Simulation summary

We ran vdW-DF-C09 on CSi3 (No. 164) and found that its density of electronic states g(E) within roughly 0.2 eV on either side of the Fermi level is 0.208 states/eV per atom.

When ordered Sn0.5Ge2.5C (No. 160) (+0.75% biaxial strain parallel to (0001)) is calculated with r2SCAN, the density of electronic states g(E) within roughly 0.2 eV on either side of the Fermi level is 0.059 states/eV per atom, the ΔE vs. the undeformed cell is 1.172 meV/atom and the direction-averaged in-plane stress σip (positive for tension) is 1.319 GPa.

When Ga2Al2N3Sb (Cmm2) is calculated with r2SCAN+D4, the density of electronic states g(E) within roughly 0.2 eV on either side of the Fermi level is 0.284 states/eV per atom.

When HfPd5 (Cmmm) is calculated with SCAN+rVV10, the density of electronic states g(E) within roughly 0.2 eV on either side of the Fermi level is 0.414 states/eV per atom.

We ran LDA (VWN) on VHf3N4 (No. 187) and found that its density of electronic states g(E) within roughly 0.2 eV on either side of the Fermi level is 0.520 states/eV per atom.

We ran PBEsol on Ru3Nb (No. 194) (keeping the WRu3 lattice) and found that its density of electronic states g(E) within roughly 0.2 eV on either side of the Fermi level is 1.319 states/eV per atom.

When Hf2CB (I41/amd) (on the lattice of Hf2CN) is calculated with r2SCAN, the density of electronic states g(E) within roughly 0.2 eV on either side of the Fermi level is 0.287 states/eV per atom.

We ran mBEEF on Ga2ZnMgSr (No. 119) (+1.5% biaxial strain parallel to (110), zero out-of-plane strain) and found that its density of electronic states g(E) within roughly 0.2 eV on either side of the Fermi level is 0.420 states/eV per atom, its ΔE vs. the undeformed cell is 2.925 meV/atom and its direction-averaged in-plane stress σip (positive for tension) is 1.198 GPa.

We ran WC on Ag3Pt (No. 221) (+1% uniaxial strain parallel to [001]) and found that its density of electronic states g(E) within roughly 0.2 eV on either side of the Fermi level is 0.333 states/eV per atom, its Fermi-surface average of vF is 8.612 10⁵ m/s, its ΔE vs. the undeformed cell is 0.114 meV/atom and its stress along the uniaxial loading direction (positive for tension) is 0.638 GPa.

We ran HSE06 on Ca2PtAuP2 (P-6m2) (+1.5% biaxial strain in the (001) plane) and found that its density of electronic states g(E) within roughly 0.2 eV on either side of the Fermi level is 0.158 states/eV per atom, its ΔE vs. the undeformed cell is 3.565 meV/atom and its direction-averaged in-plane stress σip (positive for tension) is 1.950 GPa.

We ran r2SCAN+SOC on ordered AlSb0.75As0.25 (No. 166) and found that its density of electronic states g(E) within roughly 0.2 eV on either side of the Fermi level is 0.404 states/eV per atom.

We ran LDA on Y3As2Bi (No. 164) (-0.8% biaxial strain parallel to (0001)) and found that its density of electronic states g(E) within roughly 0.2 eV on either side of the Fermi level is 0.218 states/eV per atom.

When V5Mo (P-3m1) (-1.2% biaxial strain in the (0001) plane) is calculated with WC, the density of electronic states g(E) within roughly 0.2 eV on either side of the Fermi level is 1.469 states/eV per atom.

We ran r2SCAN on HfGe (No. 63) and found that its density of electronic states g(E) within roughly 0.2 eV on either side of the Fermi level is 0.326 states/eV per atom, its directionally averaged bare plasma frequency is 3.785 eV and its bulk resistivity × MFP, directional mean is 20.91 10⁻¹⁶ Ω m².

We ran r2SCAN on Al4Sb3Se (Pmm2) and found that its density of electronic states g(E) within roughly 0.2 eV on either side of the Fermi level is 0.232 states/eV per atom.

When TaW2MoAs4 (Amm2) is calculated with PBEsol, the density of electronic states g(E) within roughly 0.2 eV on either side of the Fermi level is 0.410 states/eV per atom, the Voigt–Reuss–Hill shear modulus is 117.3 GPa, the polycrystalline Young's modulus (Hill) is 295.8 GPa, the VRH Poisson's ratio is 0.261, the vL (polycrystal) is 5.465 km s⁻¹ and the transverse sound velocity vt of the polycrystalline aggregate is 3.108 km s⁻¹.